First-principles data

Compound, Space group, Method, Average volume per atom [Å³ per atom]
C14H8N2O8, Aea2, r²SCAN+rVV10, 10